| formula | symmetry | method | remark | result |
|---|---|---|---|---|
| Ti2Ni2InSb | I-42d | GGA-PBEsol | - | bulk modulus 137 GPa |
| Na₅LiCl₃Br₃ | #1 | WC | doubtful: it includes the strain energy of another functional's geometry | energy of mixing from Li2ClBr and Na2ClBr in the P-4m2 structure 3.116 meV/atom |